Calculated properties

r2SCAN+rVV10 run on tetragonal (P42/nmc) ZrO2 with Al on 6.25% of the cation sites, Si on 3.12% of the cation sites and compensating vacancies on 1.56% of the O sites, stress-free, one quasi-random Zr29Al2SiO63 cell (remark: this method missed its lab check; the tetragonal cell is distorted, and is tetragonal only on average; the cell is held, and may deform if free) finished: average clamped static dielectric constant = 34.2, minimum principal static dielectric constant (clamped, constant strain) = 21.1, intermediate principal low-frequency dielectric constant at constant strain, ionic plus electronic = 34.4, maximum principal value of the clamped static dielectric tensor (constant strain) = 47.2
HSE06-D3(BJ)//r2SCAN+rVV10 with a ωB97M-V cluster correction run on Si(001)-(2×1) with SB steps having rebonded edges and H passivation away from the reaction site, reaction SiCl4(g) → SiCl3* + Cl* (dissociative adsorption) at the two atoms of the upper terrace's last dimer (bare Si and bare Si), 4.73 nm² surface cell (remark: not checked against measurements) finished: E_ads before reaction (negative = bound) = -0.52 eV, reaction energy from separated reactants to product = -2.63 eV
r2SCAN+rVV10//rev-vdW-DF2 run on reaction Si3H8* + I* → SiH3SiH2SiH2* + HI* on Si-terminated ZrSi2(021) (axes c < a < b) (remark: the same calculation in rev-vdW-DF2 missed its lab check; a pose with a barely broken bond is lower; the barrier may be too low, as DFT didn't follow the whole path) finished: E_act vs. separately adsorbed reactants = 1.59 eV
r2SCAN-D4//ωB97X-D3(BJ) run on the gas-phase ion-pair formation e⁻ + HfCp(OMe)3 → HfCp(OMe)2⁺ + OCH3⁻ + e⁻ (remark: not checked against measurements) finished: thermochemical onset at 0 K = 8.98 eV
HSE06 run on three-Ga-backed N dangling-bond trap near the HfO2-on-GaN(0001) interface, distance from interface 2 1.2 Å, within GaN, (000-1) N-face in contact with HfO2 (remark: one site in one model; this method missed its lab check) finished: isotropic HFCC (14N) of the atom with the largest spin population, charge state 0 = 31.7 MHz
ωB97M-V//ωB97X-D3(BJ) run on gaseous Rh(NMe2)2, name: bis(dimethylamido)rhodium (remark: not checked against measurements; spin-contaminated) finished: vertical IE = 6.95 eV
binary-encounter-Bethe (BEB) theory on Hartree-Fock orbitals with an ωB97M-V threshold run on gaseous Ru(chd)(CO), name: carbonyl(1,3-cyclohexadiene)ruthenium (remark: not checked against measurements; Hartree-Fock's electronic state may differ from DFT's) finished: total ionization cross section at an incident electron energy of 50 eV = 21.3 Å², total ionization cross section at an incident electron energy of 70 eV = 22.6 Å², total ionization cross section at an incident electron energy of 100 eV = 22.2 Å², total ionization cross section at an incident electron energy of 200 eV = 17.9 Å², total ionization cross section at an incident electron energy of 500 eV = 10.7 Å², total ionization cross section at an incident electron energy of 1000 eV = 6.50 Å²
r2SCAN run on In2O3 with an amorphous structure, O atom (bonded to 4 In; 3.89 Å from the defect) at an O vacancy holding one H (charge +1; as H on metal; the missing O was bonded to 4 In; nearest metals In at 2.0 Å, In at 2.1 Å, In at 2.4 Å, In at 2.4 Å and In at 3.7 Å) (remark: not checked against measurements; a learned potential made the glass; without the cell's charged background, about 0.2 eV higher per unit of positive charge; with the core hole its sign may differ) finished: ΔEB(O 1s, initial state) with respect to the pristine-film O average = 0.32 eV, initial-state O 1s core-level shift (CLS) from the same atom's binding energy in the pristine structure = -0.01 eV
ωB97M-V without VV10//ωB97X-D3(BJ) run on gaseous BiH3, name: bismuth trihydride (remark: not checked against measurements) finished: mean static electronic polarizability ⟨α⟩ = 7.52 Å3
r2SCAN+rVV10//rev-vdW-DF2 run on solid Nd(C12H22NO2)3 (C12H22NO2 has SMILES CCC(C=C([O-])C(C)(C)C)=NCCOC), molecular crystal, space group P-1, 2 formula units per primitive cell (remark: the same calculation in rev-vdW-DF2 missed its lab check on differences between like compounds) finished: static energy of sublimation ΔE_sub, phonons and molecular vibrations excluded = 193.3 kJ/mol, sublimation enthalpy at 298 K from the static energy with a −2RT correction = 188.3 kJ/mol
r2SCAN+rVV10 run on freestanding HfO2 membrane with (010) faces and 7 cation layers, derived from the polar oIII polymorph (Pca2_1), polar axis ∥ c, adsorbate-free (remark: not checked against measurements) finished: diagonal component of the surface stress tensor along the 5.04 Å cell edge (tension positive) = 1.06 N/m, in-plane surface stress normal to the 5.04 Å lattice vector (positive = tensile) = 1.98 N/m, surface shear stress magnitude along the 5.04 Å cell vector = 2.40 N/m
rev-vdW-DF2 run on bare W(110), ordered monolayer of the phosphonic acid C12H27O3P (R-PO(OH)2 → RPO3H* + ½ H2, R = dodecyl), 4.72 molecules per nm², 1 per cell (remark: this kind of calculation missed its lab check) finished: adlayer thickness from the outermost atom of the uncoated surface to that of the adsorbates, disregarding hydrogen = 15.9 angstrom